Calculated properties

We ran PET-MAD-S 1.6 (machine-learned potential) on SnPb2Mg2Se2Te3 (space group Imm2) and found that its mean atomic volume is 29.1 Å³ per atom.